Relaxed structures from a DFT study of these cases:
- a Si vacancy with added 4 H near the interface of SiO2 on 4H-SiC(11-20)
- a Si vacancy near the interface of SiO2 on 4H-SiC(11-20)

They can include metastable forms and reference structures, such as a clean host or a free molecule. Learned potentials proposed many of the starting structures, and made any amorphous part.

A periodic cell (C80H8O57Si105), relaxed in r2SCAN:
250
Lattice="10.6618 0 0 0 10.0772 0 0.455 0.5969 26.1351" pbc="T T T"
C 8.104 2.118 0.512
Si 2.805 0.161 0.613
C 2.825 2.083 0.578
C 6.419 9.524 0.607
Si 8.12 0.216 0.703
Si 4.572 5.194 0.709
C 4.553 7.083 0.654
C 10.051 7.227 0.732
Si 6.344 7.629 0.653
C 1.086 9.519 0.748
Si 1.021 2.64 0.762
Si 6.33 2.729 0.758
C 0.934 4.536 0.767
C 6.337 4.601 0.802
Si 9.921 5.358 0.77
Si 1.175 7.675 0.88
Si 9.021 2.735 2.125
Si 0.126 0.178 2.216
Si 5.448 0.155 2.153
C 5.462 2.044 2.247
Si 3.698 2.674 2.177
C 3.685 4.558 2.229
C 7.27 7.113 2.212
Si 3.719 7.718 2.243
Si 9.047 7.777 2.224
C 3.675 9.622 2.187
C 9.014 9.664 2.219
C 0.119 2.062 2.254
C 9.027 4.626 2.253
Si 1.912 5.168 2.277
Si 7.249 5.229 2.295
C 1.983 7.039 2.363
Si 2.801 0.173 3.74
Si 8.127 0.2 3.748
C 2.793 2.065 3.732
C 8.133 2.093 3.708
C 6.357 9.621 3.716
Si 1.012 2.686 3.786
Si 6.35 2.687 3.772
C 1.016 4.568 3.807
C 6.348 4.577 3.8
Si 4.577 5.205 3.771
Si 9.909 5.218 3.79
C 4.611 7.105 3.768
C 9.915 7.12 3.774
Si 1.036 7.725 3.815
Si 6.379 7.737 3.756
C 1.027 9.615 3.756
Si 0.133 0.174 5.301
Si 5.464 0.172 5.277
C 0.127 2.065 5.318
C 5.462 2.065 5.306
Si 3.684 2.689 5.285
Si 9.015 2.698 5.28
C 3.687 4.579 5.306
C 9.017 4.585 5.311
Si 1.913 5.209 5.328
Si 7.241 5.213 5.323
C 1.922 7.105 5.341
C 7.253 7.11 5.302
Si 3.699 7.73 5.302
Si 9.024 7.739 5.307
C 3.688 9.619 5.285
C 9.013 9.63 5.29
Si 2.798 0.174 6.831
Si 8.127 0.176 6.831
C 2.794 2.068 6.827
C 8.124 2.07 6.824
Si 6.347 2.691 6.846
Si 4.576 5.211 6.844
Si 9.909 5.214 6.838
C 4.584 7.106 6.837
C 9.914 7.111 6.844
Si 6.359 7.733 6.837
C 1.02 9.623 6.845
C 6.351 9.621 6.825
Si 1.016 2.693 6.856
C 1.022 4.581 6.861
C 6.35 4.581 6.854
Si 1.028 7.734 6.863
C 5.455 2.068 8.386
C 10.787 2.074 8.402
Si 3.678 2.692 8.371
Si 9.009 2.693 8.372
C 3.686 4.581 8.381
C 9.018 4.582 8.356
Si 1.913 5.216 8.396
Si 7.245 5.213 8.383
C 1.918 7.112 8.397
C 7.25 7.108 8.375
Si 3.696 7.732 8.373
Si 9.025 7.733 8.38
C 3.683 9.62 8.373
C 9.015 9.62 8.371
Si 5.46 10.25 8.373
Si 10.79 10.257 8.387
C 2.785 2.067 9.905
C 8.109 2.051 9.904
Si 6.34 2.692 9.93
C 1.02 4.59 9.939
C 6.357 4.581 9.92
Si 4.59 5.209 9.913
Si 9.906 5.21 9.881
C 4.593 7.104 9.898
C 9.92 7.107 9.919
Si 1.029 7.743 9.93
Si 6.367 7.731 9.913
C 1.012 9.633 9.931
C 6.345 9.618 9.915
Si 8.12 10.245 9.907
Si 2.792 10.25 9.917
Si 1.011 2.7 9.952
C 8.966 4.521 11.33
Si 3.669 2.69 11.436
Si 8.984 2.662 11.442
C 3.708 4.584 11.443
C 7.282 7.11 11.447
Si 3.71 7.723 11.429
C 5.446 2.075 11.482
C 10.766 2.09 11.514
Si 7.24 5.213 11.459
Si 1.922 5.253 11.455
C 1.928 7.132 11.463
Si 9.052 7.752 11.457
C 3.683 9.611 11.455
C 9.007 9.635 11.45
Si 5.447 10.258 11.456
Si 10.786 10.267 11.48
H 9.583 4.834 12.161
C 2.74 2.034 12.934
C 4.65 7.051 12.91
C 8.083 2.049 13.003
Si 6.331 2.696 13.043
C 6.382 4.581 13.033
Si 4.607 5.176 13.016
H 10.079 6.169 12.988
C 9.977 7.245 13.024
Si 6.389 7.746 12.961
Si 1.099 7.789 13.028
C 6.308 9.636 12.992
C 1.016 9.654 13.023
Si 2.784 10.246 12.997
Si 8.085 10.23 12.991
Si 0.988 2.706 13.084
H 2.378 4.162 13.073
C 1.364 4.552 13.096
H 9.431 4.884 13.694
Si 3.867 7.696 14.415
Si 3.577 2.598 14.47
Si 8.948 2.698 14.49
Si 7.265 5.307 14.537
C 7.262 7.167 14.512
C 3.733 9.536 14.492
C 8.983 9.574 14.484
Si 10.697 10.226 14.529
C 5.366 2.049 14.58
C 10.704 2.039 14.61
C 3.752 4.518 14.642
C 8.969 4.556 14.613
C 2.083 7.238 14.56
Si 9.02 7.721 14.561
Si 5.46 10.23 14.591
Si 2.003 5.372 14.681
H 8.492 9.975 15.379
H 2.883 2.085 15.667
O 4.761 7.28 15.755
O 3.064 9.516 15.817
O 6.21 9.476 15.848
O 5.513 2.701 15.892
O 6.429 5.041 15.914
O 0.95 5.082 15.878
O 9.692 6.92 15.875
O 0.558 9.48 15.886
O 8.454 2.282 16.019
O 0.34 2.445 16.008
Si 5.003 4.285 16.026
Si 10 5.307 15.968
Si 6.301 7.828 15.988
Si 1.795 8.438 15.982
Si 9.688 2.788 16.978
O 9.604 4.407 17.277
O 6.948 7.496 17.443
O 1.674 7.627 17.363
O 4.345 4.601 17.455
O 9.709 2.035 18.373
Si 7.174 8.128 18.932
Si 4.558 4.26 19.011
Si 1.746 7.789 18.965
O 8.621 8.872 18.986
O 3.33 8.007 19.233
O 5.867 9.067 19.159
O 4.028 2.782 19.297
O 6.127 4.317 19.366
O 0.649 8.917 19.376
O 3.686 10.406 19.633
O 1.406 6.463 19.84
Si 9.322 2.095 19.937
O 3.746 5.288 19.929
Si 4.416 9.014 19.866
Si 9.848 9.199 20.018
O 1.715 2.005 20.248
O 7.768 2.437 20.159
O 7.199 7.083 20.159
Si 3.302 1.73 20.252
O 9.694 0.646 20.504
Si 6.883 3.685 20.653
O 10.165 3.198 20.758
Si 2.463 5.697 20.813
Si 0.992 2.975 21.321
O 7.75 4.855 21.334
O 1.735 4.404 21.43
O 9.732 8.371 21.392
O 4.615 8.64 21.425
Si 7.179 6.338 21.596
O 3.718 1.771 21.81
O 5.809 3.238 21.752
O 3.019 6.616 22.032
O 5.658 6.338 22.167
Si 4.419 7.358 22.391
Si 5.004 2.2 22.669
O 8.109 6.988 22.748
O 1.02 2.282 22.794
Si 8.992 8.338 22.821
O 5.907 0.915 22.98
O 7.999 9.571 23.124
Si 7.2 0.656 23.915
O 8.082 2.023 23.918
O 4.425 7.886 23.914
O 4.541 2.896 24.038
O 10.046 3.77 24.042
O 10.138 8.271 23.967
Si 0.862 3.126 24.163
O 2.227 4.016 24.337
O 7.595 4.559 24.425
Si 8.647 3.301 24.736
Si 3.642 3.666 25.118
Si 3.967 8.352 25.377
Si 10.306 8.98 25.401
O 6.479 10.47 25.373
O 4.319 5.097 25.523
Si 7.769 5.797 25.492
O 7.45 7.421 25.457
O 0.972 9.956 25.52
O 3.875 9.992 25.474
O 9.152 10.115 25.517
O 0.759 2.45 25.636
H 6.016 2.883 25.731
O 9.38 5.656 25.666
O 2.477 7.745 25.698
H 1.916 5.529 26.032

A periodic cell (C80H8O57Si105), relaxed in r2SCAN:
250
Lattice="10.6618 0 0 0 10.0772 0 0.455 0.5969 26.1351" pbc="T T T"
C 8.105 2.118 0.512
Si 2.806 0.161 0.613
C 2.827 2.083 0.578
C 6.421 9.524 0.606
Si 8.122 0.216 0.703
Si 4.574 5.194 0.71
C 4.554 7.083 0.654
C 10.052 7.226 0.732
Si 6.345 7.629 0.653
C 1.088 9.519 0.748
Si 1.023 2.639 0.762
Si 6.332 2.729 0.758
C 0.935 4.536 0.767
C 6.339 4.601 0.803
Si 9.923 5.358 0.77
Si 1.176 7.675 0.88
Si 9.023 2.735 2.125
Si 0.128 0.177 2.216
Si 5.45 0.155 2.152
C 5.464 2.043 2.248
Si 3.7 2.674 2.177
C 3.686 4.558 2.23
C 7.272 7.113 2.212
Si 3.721 7.718 2.244
Si 9.048 7.777 2.224
C 3.676 9.622 2.187
C 9.016 9.664 2.219
C 0.122 2.061 2.254
C 9.029 4.626 2.253
Si 1.913 5.168 2.278
Si 7.251 5.229 2.295
C 1.984 7.039 2.364
Si 2.803 0.173 3.74
Si 8.13 0.2 3.748
C 2.796 2.065 3.732
C 8.135 2.093 3.709
C 6.359 9.621 3.716
Si 1.014 2.686 3.787
Si 6.353 2.687 3.773
C 1.019 4.567 3.808
C 6.35 4.578 3.801
Si 4.579 5.205 3.772
Si 9.912 5.218 3.791
C 4.613 7.105 3.768
C 9.917 7.12 3.773
Si 1.038 7.725 3.816
Si 6.381 7.737 3.756
C 1.03 9.615 3.756
Si 0.136 0.174 5.302
Si 5.466 0.172 5.277
C 0.131 2.065 5.319
C 5.466 2.065 5.306
Si 3.687 2.689 5.285
Si 9.018 2.698 5.28
C 3.689 4.579 5.308
C 9.02 4.585 5.312
Si 1.915 5.209 5.33
Si 7.243 5.213 5.324
C 1.924 7.105 5.341
C 7.255 7.11 5.302
Si 3.701 7.73 5.302
Si 9.026 7.74 5.306
C 3.691 9.618 5.285
C 9.016 9.63 5.29
Si 2.801 0.174 6.831
Si 8.131 0.177 6.832
C 2.797 2.068 6.828
C 8.128 2.071 6.826
Si 6.351 2.692 6.847
Si 4.579 5.211 6.846
Si 9.911 5.215 6.839
C 4.586 7.106 6.837
C 9.916 7.112 6.843
Si 6.361 7.733 6.837
C 1.023 9.622 6.845
C 6.354 9.621 6.825
Si 1.02 2.692 6.858
C 1.024 4.581 6.863
C 6.353 4.581 6.855
Si 1.03 7.734 6.864
C 5.46 2.068 8.387
C 10.793 2.073 8.404
Si 3.683 2.692 8.371
Si 9.015 2.695 8.373
C 3.687 4.581 8.382
C 9.023 4.582 8.359
Si 1.914 5.214 8.4
Si 7.247 5.213 8.385
C 1.919 7.111 8.398
C 7.252 7.109 8.376
Si 3.695 7.732 8.373
Si 9.027 7.735 8.377
C 3.686 9.62 8.373
C 9.018 9.623 8.373
Si 5.463 10.251 8.372
Si 10.795 10.255 8.388
C 2.794 2.067 9.906
C 8.119 2.065 9.909
Si 6.346 2.693 9.931
C 1.032 4.587 9.948
C 6.349 4.581 9.919
Si 4.586 5.21 9.915
Si 9.914 5.209 9.884
C 4.591 7.105 9.897
C 9.924 7.102 9.912
Si 1.034 7.737 9.935
Si 6.363 7.735 9.909
C 1.018 9.629 9.933
C 6.348 9.623 9.915
Si 2.798 10.251 9.918
Si 8.123 10.256 9.909
Si 1.019 2.699 9.953
C 8.959 4.545 11.334
Si 3.683 2.692 11.437
C 7.265 7.106 11.444
Si 3.715 7.723 11.432
Si 9.028 7.718 11.432
C 9.001 9.633 11.444
C 5.458 2.076 11.484
C 10.781 2.098 11.522
Si 9 2.68 11.45
C 3.719 4.573 11.457
Si 1.959 5.221 11.476
Si 7.227 5.212 11.455
C 1.941 7.111 11.463
C 3.688 9.613 11.457
Si 5.453 10.26 11.458
Si 10.795 10.272 11.479
H 9.52 4.947 12.168
C 2.759 2.052 12.922
C 4.654 7.048 12.912
C 8.096 2.061 13.004
Si 6.34 2.7 13.047
C 6.383 4.585 13.04
Si 4.605 5.168 13.017
C 9.946 7.4 13.044
Si 1.129 7.744 13.033
Si 6.388 7.749 12.968
H 9.935 8.488 13.024
C 1.034 9.645 13.027
C 6.31 9.639 12.997
Si 8.085 10.241 13.002
Si 2.788 10.257 12.996
Si 1.039 2.737 13.078
C 1.239 4.614 13.085
H 0.252 5.061 13.128
H 9.335 5.071 13.699
Si 3.87 7.698 14.414
Si 3.585 2.606 14.45
Si 8.977 2.742 14.466
C 7.243 7.172 14.533
C 3.734 9.539 14.491
C 8.969 9.601 14.533
Si 10.708 10.24 14.541
C 5.372 2.05 14.579
C 10.731 2.06 14.602
C 3.757 4.505 14.622
C 8.963 4.608 14.605
Si 2.046 5.333 14.641
Si 7.245 5.314 14.558
C 2.099 7.215 14.56
Si 8.99 7.724 14.623
Si 5.459 10.235 14.595
H 8.49 10.06 15.404
H 2.886 2.09 15.643
O 0.96 5.071 15.825
O 4.746 7.284 15.765
O 3.064 9.508 15.814
O 5.506 2.7 15.893
O 6.402 5.046 15.928
O 9.695 6.933 15.917
O 0.568 9.474 15.887
O 6.198 9.483 15.86
O 8.471 2.337 15.995
O 0.358 2.441 16.011
Si 4.983 4.278 16.029
Si 10.019 5.322 15.963
Si 6.28 7.837 16.002
Si 1.8 8.424 15.979
Si 9.707 2.802 16.971
O 9.642 4.418 17.273
O 1.675 7.615 17.361
O 4.316 4.588 17.454
O 6.933 7.498 17.453
O 9.701 2.041 18.363
Si 7.165 8.133 18.938
Si 4.545 4.254 19.01
Si 1.742 7.786 18.963
O 8.615 8.872 18.985
O 3.327 8.002 19.232
O 5.86 9.076 19.165
O 4.032 2.771 19.301
O 6.116 4.322 19.36
O 0.644 8.916 19.368
O 3.667 10.4 19.643
O 1.398 6.465 19.844
Si 9.315 2.097 19.928
O 3.732 5.277 19.931
Si 4.408 9.012 19.87
Si 9.844 9.2 20.014
O 7.761 2.44 20.147
O 1.71 2.013 20.249
O 7.19 7.089 20.164
Si 3.295 1.729 20.258
O 9.69 0.649 20.493
Si 6.876 3.688 20.645
O 10.156 3.197 20.754
Si 2.453 5.696 20.817
Si 0.982 2.978 21.322
O 7.744 4.856 21.327
O 1.719 4.408 21.438
O 9.73 8.375 21.39
O 4.61 8.636 21.427
Si 7.175 6.338 21.598
O 5.804 3.237 21.745
O 3.713 1.77 21.815
O 3.015 6.612 22.035
O 5.655 6.334 22.172
Si 4.416 7.354 22.394
Si 5.003 2.201 22.667
O 8.109 6.988 22.747
O 1.013 2.281 22.794
Si 8.991 8.339 22.819
O 5.908 0.917 22.978
O 7.998 9.571 23.124
Si 7.2 0.657 23.914
O 8.084 2.023 23.918
O 4.425 7.883 23.915
O 4.545 2.899 24.038
O 10.047 3.772 24.043
O 10.139 8.271 23.965
Si 0.862 3.125 24.163
O 2.229 4.013 24.336
O 7.595 4.56 24.425
Si 8.648 3.302 24.736
Si 3.644 3.666 25.118
Si 3.968 8.352 25.378
Si 10.307 8.98 25.4
O 6.48 10.471 25.372
O 4.32 5.098 25.524
Si 7.77 5.797 25.492
O 7.45 7.421 25.457
O 0.973 9.956 25.52
O 3.877 9.991 25.475
O 9.153 10.115 25.517
O 0.76 2.45 25.636
H 6.018 2.884 25.731
O 9.381 5.656 25.667
O 2.478 7.745 25.698
H 1.918 5.529 26.033

A periodic cell (C80H8O57Si105), relaxed in HSE06:
250
Lattice="10.6618 0 0 0 10.0772 0 0.455 0.5969 26.1351" pbc="T T T"
C 8.106 2.112 0.538
Si 2.802 0.15 0.631
C 2.831 2.073 0.593
C 6.418 9.518 0.619
Si 8.119 0.208 0.727
Si 4.575 5.186 0.734
C 4.552 7.074 0.667
Si 6.345 7.619 0.673
Si 1.029 2.634 0.778
Si 6.333 2.724 0.78
C 0.938 4.53 0.789
C 6.339 4.594 0.832
Si 9.925 5.351 0.797
C 10.053 7.219 0.75
C 1.08 9.512 0.757
Si 1.177 7.669 0.901
Si 9.023 2.727 2.143
Si 5.451 0.145 2.165
Si 0.129 0.169 2.229
Si 3.7 2.664 2.191
C 3.687 4.549 2.249
C 7.274 7.106 2.229
Si 9.05 7.77 2.24
C 3.676 9.614 2.201
C 9.018 9.656 2.237
C 5.463 2.033 2.264
C 0.122 2.053 2.268
C 9.03 4.618 2.274
Si 1.915 5.16 2.296
Si 7.253 5.223 2.318
Si 3.722 7.71 2.256
C 1.987 7.03 2.381
C 2.795 2.057 3.742
C 8.134 2.086 3.721
C 6.359 9.614 3.727
Si 2.803 0.165 3.751
Si 8.129 0.194 3.761
Si 1.014 2.678 3.797
Si 6.352 2.68 3.785
C 1.019 4.56 3.822
C 6.35 4.57 3.817
Si 4.58 5.198 3.785
Si 9.914 5.212 3.806
C 4.616 7.097 3.779
C 9.919 7.113 3.786
Si 1.039 7.718 3.828
Si 6.382 7.731 3.769
C 1.03 9.608 3.767
Si 0.135 0.168 5.308
Si 5.465 0.166 5.283
C 0.128 2.058 5.326
C 5.463 2.058 5.314
Si 3.686 2.682 5.291
Si 9.018 2.692 5.288
C 3.689 4.572 5.317
C 9.02 4.579 5.322
Si 1.917 5.202 5.34
Si 7.245 5.207 5.335
C 7.257 7.103 5.311
Si 3.703 7.723 5.309
Si 9.027 7.733 5.316
C 3.691 9.612 5.292
C 9.016 9.624 5.298
C 1.926 7.098 5.35
Si 2.8 0.168 6.834
Si 8.129 0.172 6.835
C 2.795 2.062 6.83
C 8.126 2.065 6.829
Si 9.913 5.21 6.844
C 4.588 7.1 6.841
C 9.919 7.105 6.849
Si 6.362 7.727 6.842
C 1.023 9.617 6.848
C 6.353 9.615 6.828
Si 1.019 2.687 6.861
Si 6.349 2.686 6.85
C 1.024 4.575 6.869
C 6.353 4.575 6.862
Si 4.58 5.206 6.851
Si 1.032 7.728 6.868
C 5.457 2.063 8.386
C 10.79 2.068 8.403
Si 3.68 2.687 8.37
Si 9.014 2.69 8.371
C 3.687 4.575 8.384
C 9.022 4.579 8.358
Si 1.915 5.21 8.401
Si 7.248 5.209 8.386
C 1.922 7.106 8.399
C 7.254 7.104 8.376
Si 3.698 7.726 8.373
Si 9.028 7.729 8.381
C 3.686 9.615 8.372
C 9.018 9.616 8.37
Si 5.461 10.246 8.37
Si 10.793 10.251 8.387
C 2.79 2.062 9.9
C 8.112 2.052 9.898
Si 1.016 2.696 9.949
Si 6.344 2.689 9.925
C 1.029 4.585 9.945
C 6.351 4.579 9.919
Si 4.587 5.206 9.913
Si 9.913 5.209 9.879
C 4.594 7.099 9.895
C 9.924 7.106 9.918
Si 1.034 7.733 9.931
Si 6.368 7.728 9.909
C 1.016 9.626 9.928
C 6.346 9.616 9.909
Si 2.795 10.246 9.912
Si 8.119 10.249 9.898
C 8.954 4.518 11.312
Si 3.679 2.686 11.427
Si 8.992 2.658 11.435
C 3.716 4.569 11.45
C 7.286 7.112 11.441
Si 3.711 7.717 11.424
Si 9.047 7.774 11.442
C 3.686 9.606 11.446
C 9.006 9.65 11.436
Si 5.449 10.256 11.445
C 5.454 2.072 11.472
C 10.779 2.093 11.511
Si 1.956 5.219 11.47
Si 7.233 5.215 11.451
C 1.934 7.112 11.461
Si 10.79 10.271 11.469
H 9.555 4.844 12.145
C 2.76 2.034 12.908
C 4.657 7.044 12.897
C 8.089 2.053 12.993
Si 6.336 2.696 13.03
C 6.383 4.583 13.028
Si 4.606 5.166 13.005
H 9.955 6.212 12.958
C 9.959 7.287 13.01
Si 6.39 7.747 12.953
Si 1.101 7.784 13.015
C 6.308 9.636 12.98
C 1.018 9.651 13.005
Si 2.786 10.244 12.981
Si 8.084 10.238 12.978
Si 1.044 2.711 13.066
C 1.258 4.58 13.076
H 0.25 4.955 13.16
H 9.268 4.92 13.643
Si 3.587 2.605 14.43
Si 3.87 7.701 14.393
Si 8.965 2.703 14.473
Si 7.238 5.314 14.547
C 2.093 7.22 14.534
C 7.261 7.175 14.509
C 3.724 9.54 14.48
C 8.98 9.597 14.477
Si 10.703 10.234 14.506
C 5.373 2.054 14.561
C 10.732 2.055 14.593
C 3.759 4.504 14.605
C 8.936 4.563 14.604
Si 2.051 5.334 14.619
Si 9.013 7.747 14.552
Si 5.453 10.236 14.57
H 8.492 10.012 15.365
H 2.898 2.096 15.632
O 4.756 7.297 15.737
O 5.527 2.708 15.849
O 0.959 5.071 15.791
O 9.708 6.928 15.84
O 0.561 9.467 15.85
O 3.057 9.508 15.781
O 6.205 9.489 15.826
O 6.388 5.067 15.914
Si 10.019 5.32 15.918
O 8.493 2.29 16.008
O 0.366 2.446 15.976
Si 4.986 4.274 16.009
Si 6.291 7.845 15.976
Si 1.796 8.426 15.956
Si 9.73 2.807 16.953
O 9.644 4.425 17.232
O 4.318 4.559 17.437
O 6.931 7.526 17.435
O 1.675 7.641 17.351
O 9.756 2.08 18.359
Si 7.148 8.145 18.928
Si 4.533 4.255 18.999
Si 1.723 7.802 18.953
O 8.593 8.887 18.994
O 3.301 8.021 19.244
O 5.837 9.073 19.163
O 4.036 2.772 19.307
O 6.095 4.343 19.369
O 0.616 8.92 19.355
O 3.658 10.413 19.652
O 1.381 6.48 19.831
Si 9.33 2.128 19.911
O 3.698 5.28 19.894
Si 4.39 9.022 19.876
Si 9.827 9.22 20.012
O 7.778 2.487 20.101
O 7.178 7.095 20.146
Si 3.301 1.741 20.273
O 1.721 2.036 20.273
O 9.676 0.672 20.469
Si 6.878 3.706 20.635
O 10.162 3.209 20.765
Si 2.44 5.713 20.798
Si 0.986 3.002 21.336
O 7.732 4.88 21.322
O 1.709 4.436 21.441
O 9.731 8.422 21.403
O 4.594 8.655 21.433
Si 7.168 6.362 21.586
O 5.836 3.223 21.748
O 3.735 1.781 21.823
O 3.015 6.624 22.011
O 5.652 6.366 22.166
Si 4.404 7.37 22.393
Si 5.019 2.212 22.68
O 8.105 7.015 22.726
O 1.021 2.311 22.808
Si 8.99 8.359 22.828
O 5.914 0.931 23.017
O 7.998 9.583 23.153
Si 7.205 0.665 23.948
O 4.396 7.88 23.921
O 8.093 2.023 23.959
O 4.549 2.921 24.04
O 10.131 8.277 23.98
O 10.05 3.771 24.077
Si 0.866 3.134 24.186
O 2.231 4.018 24.368
O 7.601 4.554 24.461
Si 8.655 3.301 24.774
Si 3.649 3.664 25.137
Si 3.96 8.343 25.392
Si 10.304 8.974 25.42
O 6.489 10.472 25.404
Si 7.774 5.786 25.528
O 7.45 7.405 25.484
O 3.874 9.979 25.496
O 9.151 10.106 25.544
O 4.323 5.089 25.552
O 0.967 9.949 25.551
O 0.77 2.447 25.651
H 6.018 2.887 25.748
O 9.381 5.645 25.7
O 2.473 7.739 25.72
H 1.918 5.525 26.054
